First-principles data

According to PBEsol, HgO₃Si (space group C2/m, no. 12) has a calculated minimum direct band gap of 0.612 eV.